First-principles data

Mg2Hf2Pt3 (R-3m, no. 166), (10-11)-oriented surface, t_film = 11.7 Å by r2SCAN+D3(BJ)-ATM => γ_surf 2.03 J/m2
ScCd3InO6 (R3m), neutral Sc vacancy, 44-atom cell by HSEsol => calculated largest spacing between adjacent energy levels near the Fermi level 1.234 eV, calculated occupied-unoccupied gap 0.066 eV, cell spin magnetic moment 3 Bohr magnetons, highest spin magnetic moment among all atomic sites 0.319 Bohr magnetons
KGaPH (P3m1, no. 156) by PBEsol => enthalpy of formation -0.40 eV/atom
MgZnS2 (P3m1, no. 156), (11-20)-oriented surface, t_film = 5.8 Å by HSE06 => E_vac − E_VBM 6.89 eV
BaMgCu2 (R-3m, no. 166), (11-20)-oriented surface, t_film = 9.0 Å by TM => mean density of states in a window of roughly ±0.2 eV centred on E_F 0.614 states/eV per atom
PbHg4Se5 (Imm2, no. 44), (100)-oriented surface, t_film = 6.6 Å by LDA => electron affinity (EA) 4.16 eV
ZrICl (C2/m, no. 12), freestanding sheet, thickness of 2 layers by mBEEF => electron affinity (EA) 3.70 eV
ZrNbGa (P4/nmm, no. 129), (100)-oriented surface, t_film = 9.6 Å by optB88-vdW (remark: doubtful: it includes the strain energy of another functional's geometry) => γ_surf 2.18 J/m2
Ti6NiAg3Al2 (I4mm, no. 107) by EAM (force field) => compression modulus 94 GPa
CaB12Sn (Fm-3m, no. 225), carbon substitutional on boron, substitution level 1/48 by r2SCAN => lattice constant a 8.322 Å, average bond length at the dopant site (5 nearest neighbors) 1.677 Å, volume change per atom -0.393 %
tetragonal Pt3Al (P4/mbm, no. 127), lead substitutional on aluminum, substitution level 1/8 by PBEsol => lattice constant a 5.511 Å, c lattice constant 7.814 Å, volume change per atom 1.883 %
Ta3Sn (Pm-3n), Ge substituting for Sn, 1 in 8 by HSE06 => substitution energy -0.40 eV
TiPtS4 (P-3m1), Ta substituting for Ti, 1 in 4 by rev-vdW-DF2 => lattice constant a 3.481 Å, c lattice constant 10.92 Å, average bond length at the dopant site (6 nearest neighbors) 2.471 Å, volume change per atom 1.107 %
Pb4SnZnTe6 (P1, no. 1), neutral lead-site vacancy (site 2 of 4), pure-element reservoirs, 36-atom supercell by PET-MAD-S 1.6 (machine-learned potential) => E_form 1.27 eV
NaO (Cmce), (110) surface, 6.4 Å film by r2SCAN => γ_surf 0.64 J/m2
HgGa2Se2Te2 (C2), Bi substituting for Te, 1 in 10 by PBEsol => calculated largest spacing between adjacent energy levels near the Fermi level 0.361 eV, calculated occupied-unoccupied gap 0.000 eV
SrPb2Te3 (C2/m, no. 12), bismuth substitutional on lead, substitution level 1/10 by mBEEF => calculated largest spacing between adjacent energy levels near the Fermi level 1.115 eV, calculated occupied-unoccupied gap 0.000 eV
U4B3C5 (Pmm2, no. 25), scandium substitutional on uranium (site 1 of 4), doped with 12.5% scandium by SOGGA11 => mean density of states in a window of roughly ±0.4 eV centred on E_F 1.002 states/eV per atom
Mn2FeGa (F-43m), (110) surface, 4.0 Å film by PBEsol+SOC => WF 4.61 eV
Ga6P2As3Sb (Pmm2, no. 25), magnesium substitutional on gallium (site 1 of 4), substitution level 1/12 by r2SCAN => lattice constant a 3.965 Å, b-axis lattice constant 12.16 Å, c lattice constant 5.734 Å, average bond length at the dopant site (4 nearest neighbors) 2.567 Å, volume change per atom 1.120 %
SrGa2Al (Pnma) by PBEsol => lowest zone-centre optic mode frequency (negative when imaginary) 54.32 cm-1
TiVO4 (P21/m), (010) surface, 5.5 Å film by r2SCAN => electron affinity (EA) 4.95 eV
Sc4PtAu2Zn (R-3m, no. 166), (11-20)-oriented surface, t_film = 11.7 Å by vdW-DF2 => WF 4.04 eV
VNiSi (P3m1), Al substituting for Si (next to 4 Ni and 6 V), 1 in 12 by PBEsol => mean density of states in a window of roughly ±0.4 eV centred on E_F 0.732 states/eV per atom, DOS spin polarization near E_F -0.83 %, cell spin magnetic moment 3.384 Bohr magnetons, highest spin magnetic moment among all atomic sites 0.403 Bohr magnetons